DFT results

Q: What does r2SCAN+rVV10 give for butyl(dimethylamino)dimethylsilane adsorbed on bare Ru(0001) (1.01 nm² cell) (remark: crowded by its periodic images)?
A: The molecular adsorption energy (negative if bound) is -1.82 eV.

Q: What does ωB97X-D3(BJ) give for gaseous BMe2(NH3)⁺ (singlet, cation of: amminedimethylboron)?
A: The Hirshfeld charge on the B atom is 0.31 e, the Hirshfeld charge on each methyl ligand is 0.06 e and the Hirshfeld charge on the ammine ligand is 0.58 e.

Task: estimate the rev-vdW-DF2 result for the surface step MoO(OH)* + H* → MoO* + H2O* on the (321) face of molybdenum (remark: this method missed its lab check; only an estimate, as no saddle converged).
Answer: activation barrier from the separately adsorbed reactants 1.37 eV

Q: What does rev-vdW-DF2 give for the band of the antisymmetric C-H stretch of CH3 bonded to N (mixed with the antisymmetric C-H stretch of CH3 bonded to C; the higher in wavenumber of 2 such; 6 modes per cell) at the reacting site after the step Hf(NEtMe)4 → Hf(NEtMe)3* + NEtMe* on clean p(2×2)-reconstructed Si(100) surface with asymmetric dimers (1.2 nm² supercell) (remark: the product may have lower forms)?
A: The harmonic wavenumber (intensity-weighted mean) is 2981 cm-1.

Q: What does B2GP-PLYP-D3(BJ)//ωB97X-D3(BJ) give for gaseous IrCp(CO)(NH3) (name: ammine(carbonyl)(cyclopentadienyl)iridium) (remark: not checked against measurements)?
A: The vertical ionization energy is 6.29 eV, the adiabatic ionization energy is 6.16 eV, the adiabatic electron affinity (the anion is in loosely held pieces) is 0.40 eV and the anion vertical detachment energy (the anion is in loosely held pieces) is 2.19 eV.

Q: What does r2SCAN-D4//ωB97X-D3(BJ) give for the gas-phase dissociative ionization e⁻ + IrCp(CO)(PH3) → IrCp(CO)⁺ + PH3 + 2 e⁻ (remark: not checked against measurements)?
A: The thermochemical threshold energy at 0 K is 9.53 eV.

Task: estimate the r2SCAN result for Mg at the Σ5 (001) twist grain boundary in fcc Rh (one solute atom per 0.72 nm²) (remark: not checked against measurements).
Answer: free-surface segregation energy from a substitutional site in bulk Rh (negative if bound) (solute at its most stable site on either fracture surface) -0.79 eV

Task: estimate the r2SCAN+rVV10 result for the reaction Hf(MeCp)2Me(OMe) → Hf(MeCp)2(OMe)* + Me* (Hf(MeCp)2Me(OMe) = methoxo(methyl)bis(methylcyclopentadienyl)hafnium) at a full inhibitor layer of pyridine (bound by pyridine → C5H4N* + ½ H2; 4.7 per nm²), less one molecule per cell, on bare W(110) surface (1.48 nm² surface unit cell) (remark: not checked against measurements).
Answer: transition-state energy (relative to the separated reactants) 0.94 eV, activation barrier (from the adsorbed state) 1.96 eV and shift of the transition-state energy by the inhibitor (inhibited less uninhibited surface, each at its best site) 4.02 eV

Task: estimate the HSE06 result for the V_O defect in bixbyite In2O3 [No. 206] (charge +1, spin 1/2, about C1 symmetry, nucleus: In with 5 O at 2.10 to 2.18 Å, 4.12 Å from the atom with the most spin) (remark: probably depends on the cell's size; the isotropic part lacks core polarization).
Answer: principal ¹¹⁵In hyperfine value (smallest in size) 419 MHz, principal ¹¹⁵In hyperfine value (middle in size) 420 MHz and principal ¹¹⁵In hyperfine value (largest in size) 447 MHz

Q: What does RPBE//rev-vdW-DF2 give for F transfer from adsorbed SiF2 to the Ni/Si-terminated NiSi(010) surface (unit cell with b < a < c) to give SiF* and F*?
A: The activation barrier from the adsorbed reactant is 0.30 eV and the energy of the transition state relative to the gas-phase reactant is -1.46 eV.

Task: estimate the r2SCAN+rVV10 result for Al- and Ta-codoped o-HfO2 (Pca2₁), Al at 6.25% and Ta at 6.25% of the cation sublattice (fully relaxed, single Hf28Al2Ta2O64 SQS) (remark: not checked against measurements).
Answer: mean optical permittivity 4.72

Task: estimate the r2SCAN-D4//ωB97X-D3(BJ) result for the gas-phase ion-pair formation e⁻ + SiMe2I2 → SiMe2I⁺ + I⁻ + e⁻ (remark: not checked against measurements).
Answer: thermochemical threshold energy at 0 K 6.88 eV